Compound  System  Method  Remark  Result
amorphous HfO$_2$ with 6.7 OH/nm²  reaction Si(nPr)Cl3 → Si(nPr)Cl2* + Cl* (Si(nPr)Cl3 = trichloro(propyl)silane), 1.19 nm² cell, gas at 10 Pa  transition-state theory on optB88-vdW//r2SCAN+rVV10  r2SCAN+rVV10 missed its lab check on sticking probabilities; a lower path may exist; includes a rearrangement of the surface; one patch of a glass that a learned potential made; other bonds change too; with estimated vibrations  log10 of the surface reaction rate constant relative to the adsorbed state, k in s⁻¹, T = 250 °C 8.9
clean ruthenium (0001) surface  HfCl4 adsorbed on a full inhibitor layer of acetone (bound by acetone → C3H5O* + ½ H2; 4.4 per nm²), less one molecule per cell,, 1.57 nm² cell  r2SCAN+rVV10  -  shortest distance from the molecule's Cl to the surface's Ru 2.57 Å; nearest-neighbour distance from the molecule's Hf to inhibitor O 2.01 Å; height of the precursor Hf atom above the topmost heavy atom of the undisturbed layer 0.5 Å; sum of the Bader net atomic charges over the adsorbed molecule -0.09 e
clean tungsten (110) surface  MoCl5 adsorbed on a full inhibitor layer of benzenethiol (bound by PhSH → C6H5S* + ½ H2; 2.0 per nm²), 1.48 nm² cell, gas at 10 Pa  transition-state theory on rev-vdW-DF2//r2SCAN+rVV10  not checked against measurements; the inhibitors move aside, over an unknown barrier; with estimated vibrations  log₁₀ of the equilibrium fractional surface coverage of the undissociated molecule at 400 °C, reactions excluded 0.0
clean copper (111) surface  reaction SiH(NMe2)3 → Si(NMe2)3* + H* (SiH(NMe2)3 = tris(dimethylamino)silane) at a full inhibitor layer of butanethiol (bound by BuSH → C4H9S* + ½ H2; 6.1 per nm²), less one molecule per cell,, 1.48 nm² cell, gas at 10 Pa  transition-state theory on r2SCAN+rVV10  not checked against measurements; a surface atom is drawn up, over an unknown barrier; from a constrained structure, not a true saddle; the final products' energy is unknown; with estimated vibrations  log10 of the net rate per site in s⁻¹ at 150 °C, for this reaction in the absence of competing ones -36.4; log10 of the net rate per site in s⁻¹ at 250 °C, for this reaction in the absence of competing ones -29.9; log10 of the net rate per site in s⁻¹ at 350 °C, for this reaction in the absence of competing ones -25.4
clean TiN(100)  reaction Ru(EtCp)2 → C14H17Ru* + H* (by C-H scission, on the surface's metal atoms; Ru(EtCp)2 = bis(ethylcyclopentadienyl)ruthenium) at a full inhibitor layer of butanoic acid (bound by nPrCOOH → C4H7O2* + ½ H2; 5.6 per nm²), 1.78 nm² cell  r2SCAN+rVV10  not checked against measurements; from a constrained structure, not a true saddle  apparent barrier (transition state vs. separated reactants) 4.15 eV; activation barrier from the adsorbed state 4.77 eV; shift of the transition-state energy by the inhibitor, inhibited less uninhibited surface, each at its best site 3.82 eV
hydroxylated (0001) surface of hexagonal La$_2$O$_3$ with 10.0 OH groups per nm²  reaction HfCp(NMe2)3 → Hf(C5H5)(NMe2)2* + NMe2* (HfCp(NMe2)3 = (cyclopentadienyl)tris(dimethylamido)hafnium), 1.20 nm² cell  ωB97M-V//r2SCAN+rVV10  not checked against measurements; the slab has a lower form; the surface has many forms, and lower ones may exist  ΔE$_r$ for forming the adsorbed products from the non-interacting reactants -2.18 eV
Si(100)-(2×1) surface with one OH and one H per dimer and all OH groups aligned on one side of the row  reaction Si-H* + Ru(dmbd)(CO)3 → Si-Ru(CO)3(dmbd·H)* (Ru(dmbd)(CO)3 = tricarbonyl(2,3-dimethylbutadiene)ruthenium), 1.18 nm² cell, gas at 10 Pa  transition-state theory on HSE06-D3(BJ)//r2SCAN+rVV10  r2SCAN+rVV10 missed its lab check on sticking probabilities; the product can fall back, so it assumes a further step that takes 1 s; the saddle may be that of another motion; with estimated vibrations  log10 of the net rate per site in s⁻¹ at 150 °C, for this reaction in the absence of competing ones -10.6; log10 of the net rate per site in s⁻¹ at 250 °C, for this reaction in the absence of competing ones -10.6; log10 of the net rate per site in s⁻¹ at 350 °C, for this reaction in the absence of competing ones -11.3; log10 of the net rate per site in s⁻¹ at 450 °C, for this reaction in the absence of competing ones -11.8
clean molybdenum (110) surface  reaction 2 SiC4H11O3* → Si2C4H13O6* + C4H9* at a full inhibitor layer of butyltrihydroxysilane (bound by Si(nBu)(OH)3 → SiC4H11O3* + ½ H2; 5.2 per nm²), 1.54 nm² cell  transition-state theory on r2SCAN+rVV10  this method missed its lab check on layers' densities and losses; from a constrained structure, not a true saddle; the products may lie far above their lowest places; with estimated vibrations  log10(k_−1/s⁻¹) for the reverse step at 250 °C 6.7
AlN(0001), with NH2 on three in four of the top Al atoms and NH3 on the rest, carrying the product of Mo(MeCp)(CO)2(NO) → Mo(MeCp)(CO)(NO)* + CO  reaction Mo(MeCp)(CO)(NO)* + H2 → Mo(MeCp)(CO)(NO)(H2) (which leaves the surface), 1.00 nm² cell, gas at 10 Pa  transition-state theory on ωB97M-V//r2SCAN+rVV10  not checked against measurements; the polar slab has an unscreened field  activation energy of the reaction from the adsorbed state, from the local Arrhenius slope at 250 °C 0.89 eV; log10 of the surface reaction rate constant relative to the adsorbed state, k in s⁻¹, T = 250 °C 2.6; log10(k_−1/s⁻¹) for the reverse step at 250 °C 5.4; Arrhenius desorption energy E$_{des}$ of the gaseous product, T = 250 °C 0.56 eV; log10 of the desorption rate constant of the gaseous product in s⁻¹ at 250 °C 11.8; log10 of the reaction probability per impingement at T = 250 °C -9.6
amorphous Si$_3$N$_4$ with surface densities of 4.3 NH$_2$ and 4.3 NH per nm²  tetrakis(dimethylamido)hafnium adsorbed on a full inhibitor layer of phenol (bound by phenol → C6H5O* + H*; 1.7 per nm²), 1.16 nm² cell  transition-state theory on r2SCAN+rVV10  not checked against measurements; one patch of a glass that a learned potential made; the slab has a lower form; with estimated vibrations  Arrhenius E$_a$ for molecular desorption at 250 °C 1.02 eV; log10 A (s⁻¹), molecular desorption, 250 °C 19.1; decadic logarithm of the molecular desorption rate constant in s⁻¹ at 150 °C 7.0; decadic logarithm of the molecular desorption rate constant in s⁻¹ at 250 °C 9.3; decadic logarithm of the molecular desorption rate constant in s⁻¹ at 350 °C 10.9
hydroxylated monoclinic ZrO2(-111), with 4.5 bridging OH per nm², carrying the product of Ru(C6H6)(chd) → Ru(C6H6)* + chd  reaction Ru(C6H6)* + H2 → RuH(C6H6·H)*, 1.33 nm² cell, gas at 10 Pa  transition-state theory on ωB97M-V//r2SCAN+rVV10  not checked against measurements; a lower path may exist; the path runs on past a lower product; the product can fall back, so it assumes a further step that takes 1 s; with estimated vibrations  log10 of the net rate per site in s⁻¹ at 150 °C, for this reaction in the absence of competing ones -9.4; log10 of the net rate per site in s⁻¹ at 250 °C, for this reaction in the absence of competing ones -9.8; log10 of the net rate per site in s⁻¹ at 350 °C, for this reaction in the absence of competing ones -10.0; log10 of the net rate per site in s⁻¹ at 450 °C, for this reaction in the absence of competing ones -10.2
amorphous WO$_3$ with 4.1 OH/nm² (model of the native oxide on W)  reaction C6H11* + H2O → C6H12O + H* at a full inhibitor layer of 3-hexyne (bound by hexyne + H* → C6H11*; 2.7 per nm²), 1.46 nm² cell, gas at 10 Pa  transition-state theory on HSE06-D3(BJ)//r2SCAN+rVV10  r2SCAN+rVV10 missed its lab check on layers' densities and losses; an approximate top, which may be no true saddle; one patch of a glass that a learned potential made; the loss may only thin the layer; with estimated vibrations  log10 of the net rate per site in s⁻¹ at 150 °C, for this reaction in the absence of competing ones -24.0; log10 of the net rate per site in s⁻¹ at 250 °C, for this reaction in the absence of competing ones -18.9; log10 of the net rate per site in s⁻¹ at 350 °C, for this reaction in the absence of competing ones -15.5; log10 of the net rate per site in s⁻¹ at 450 °C, for this reaction in the absence of competing ones -13.0
amorphous TiO$_2$ with 4.1 OH per nm² after the reaction O-H* + Mo(PhEt)2 → O-Mo(PhEt)(PhEt·H)*  reaction Mo(PhEt)(PhEt·H)* + H2 → Mo(PhEt·H)(H2)* + PhEt (with the co-reactant's H-H bond parted), 1.46 nm² cell, gas at 10 Pa  transition-state theory on rev-vdW-DF2//r2SCAN+rVV10  not checked against measurements; a higher saddle may lie on the way; a lower path may exist; an unconfirmed saddle; from a constrained structure, not a true saddle; its electronic state is in doubt; one patch of a glass that a learned potential made; the precursor's own reaction is doubtful  log10 of the net rate per site in s⁻¹ at 150 °C, for this reaction in the absence of competing ones -12.4; log10 of the net rate per site in s⁻¹ at 250 °C, for this reaction in the absence of competing ones -9.3; log10 of the net rate per site in s⁻¹ at 350 °C, for this reaction in the absence of competing ones -7.1; log10 of the net rate per site in s⁻¹ at 450 °C, for this reaction in the absence of competing ones -5.6
amorphous SiO$_2$ with 4.1 OH/nm²  reaction O-H* + Ru(EtCp)2 → O-Ru(EtCp)* + EtCpH (Ru(EtCp)2 = bis(ethylcyclopentadienyl)ruthenium) at a full inhibitor layer of (dimethylamino)dimethyl(3,3,3-trifluoropropyl)silane (bound by SiMe2(C2H4CF3)(NMe2) + H* → SiC5H10F3* + C2H7N; 2.1 per nm²), 1.45 nm² cell, gas at 10 Pa  transition-state theory on HSE06-D3(BJ)//r2SCAN+rVV10  not checked against measurements; an unconfirmed saddle; one patch of a glass that a learned potential made; the slab has a lower form; with estimated vibrations  activation energy of the reaction from the adsorbed state, from the local Arrhenius slope at 250 °C 3.17 eV; log10 of the surface reaction rate constant relative to the adsorbed state, k in s⁻¹, T = 250 °C -19.4; log10(k_−1/s⁻¹) for the reverse step at 250 °C 5.7; log10 of the reaction probability per impingement at T = 250 °C -31.7
bare C54-TiSi2(001)  reaction MoCl5 → MoCl4* + Cl* at a full inhibitor layer of bis(dimethylamino)dimethylsilane (bound by SiMe2(NMe2)2 → SiC4H12N* + C2H6N*; 1.3 per nm²), 1.57 nm² cell, gas at 10 Pa  transition-state theory on optB88-vdW//r2SCAN+rVV10  not checked against measurements; from a constrained structure, not a true saddle; other bonds change too; the inhibitors move aside, over an unknown barrier; the slab has a lower form; with estimated vibrations  log10(k_−1/s⁻¹) for the reverse step at 400 °C 11.7
amorphous Al2O3 with 7.2 OH per nm²  reaction WF6 → WF5* + F* at a full inhibitor layer of (dimethylamino)trimethylsilane (bound by SiMe3(NMe2) + H* → SiC3H9* + C2H7N; 2.7 per nm²), 1.11 nm² cell, gas at 10 Pa  transition-state theory on rev-vdW-DF2//r2SCAN+rVV10  not checked against measurements; one patch of a glass that a learned potential made; the slab has a lower form; with estimated vibrations  log10 of the surface reaction rate constant relative to the adsorbed state, k in s⁻¹, T = 400 °C 0.5
wurtzite CoO(0001) with 5.7 bridging OH per nm² (a model of cobalt's native oxide)  HfCl4 adsorbed on a full inhibitor layer of (dimethylamino)trimethylsilane (bound by SiMe3(NMe2) + H* → SiC3H9* + C2H7N; 2.8 per nm²), 1.40 nm² cell  HSE06-D3(BJ)//r2SCAN+rVV10  not checked against measurements  molecular adsorption energy, E(surface + molecule) − E(surface) − E(molecule) -0.44 eV
Si$_{0.5}$Ge$_{0.5}$(100) terminated with OH on the Si atom and H on the Ge atom of every dimer, on alternate sides of the row  reaction Ge-H* + Hf(NMe2)4 → Ge-Hf(NMe2)3* + HNMe2 (Hf(NMe2)4 = tetrakis(dimethylamido)hafnium), 1.22 nm² cell, gas at 10 Pa  transition-state theory on ωB97M-V//r2SCAN+rVV10  r2SCAN+rVV10 missed its lab check on sticking probabilities; one random arrangement of the alloy; with estimated vibrations  log10 of the surface reaction rate constant relative to the adsorbed state, k in s⁻¹, T = 250 °C 4.6
clean tungsten-terminated WC(0001)  reaction Mo(CO)6 → Mo(CO)5* + CO*, 0.88 nm² cell, gas at 10 Pa  transition-state theory on r2SCAN+rVV10  this method missed its lab check on sticking probabilities; a lower path may exist; with estimated vibrations  lg(A/s⁻¹) for the forward reaction of the adsorbed reactant, T = 250 °C 13.7; log10 of the surface reaction rate constant relative to the adsorbed state, k in s⁻¹, T = 250 °C -32.7
bare cubic TaN(100), distorted  reaction MoO2Cl2 → MoOCl2* + O* at a full inhibitor layer of aniline (bound by aniline → C6H6N* + ½ H2; 3.9 per nm²), 1.54 nm² cell  optB88-vdW//r2SCAN+rVV10  not checked against measurements; from a constrained structure, not a true saddle; its electronic state is in doubt; other bonds change too; the adsorbed precursor is ionized, so this holds only at about one per cell; the ideal slab's distortion is peculiar to this cell  activation barrier from the adsorbed state 0.49 eV
Ru(0001) surface covered by disordered RuO$_2$ with 3.8 OH/nm² (Ru native-oxide model)  tricarbonyl(trimethylenemethane)ruthenium adsorbed on a full inhibitor layer of acetylacetone (enol) (bound by Hacac + OH* → C5H7O2* + H2O; 2.5 per nm²), less one molecule per cell,, 1.57 nm² cell  transition-state theory on optB88-vdW//r2SCAN+rVV10  not checked against measurements; its electronic state is in doubt; one patch of a glass that a learned potential made; with estimated vibrations  Arrhenius E$_a$ for molecular desorption at 250 °C 0.94 eV; decadic logarithm of the molecular desorption rate constant in s⁻¹ at 150 °C 6.3; decadic logarithm of the molecular desorption rate constant in s⁻¹ at 250 °C 8.5; decadic logarithm of the molecular desorption rate constant in s⁻¹ at 350 °C 9.9
clean iridium (111) surface  HfCl4 adsorbed on a full inhibitor layer of (dimethylamino)trimethylsilane (bound by SiMe3(NMe2) → SiC5H14N* + ½ H2; 1.9 per nm²), less one molecule per cell,, 1.59 nm² cell  transition-state theory on rev-vdW-DF2//r2SCAN+rVV10  not checked against measurements; with estimated vibrations  Arrhenius E$_a$ for molecular desorption at 250 °C 2.03 eV; decadic logarithm of the molecular desorption rate constant in s⁻¹ at 150 °C -7.0; decadic logarithm of the molecular desorption rate constant in s⁻¹ at 250 °C -2.3; decadic logarithm of the molecular desorption rate constant in s⁻¹ at 350 °C 0.8
bare Ru(0001) versus 4H-SiC(0001), with one OH on each top Si atom  initial uptake of tricarbonyl(2,3-dimethylbutadiene)ruthenium with no inhibitor, precursor at 10 Pa  transition-state theory on optB88-vdW//r2SCAN+rVV10 (no better than guessing on published processes)  r2SCAN+rVV10 missed its lab check on sticking probabilities; first steps on ideal surfaces, not a film's selectivity; this approach missed its lab check on selectivity; uptake on Ru(0001) may be too high; uptake on hydroxylated SiC is rough  lg of the uptake rate on Ru(0001) relative to that on hydroxylated SiC, at 150 °C 22.5; lg of the uptake rate on Ru(0001) relative to that on hydroxylated SiC, at 250 °C 19.6; lg of the uptake rate on Ru(0001) relative to that on hydroxylated SiC, at 350 °C 17.5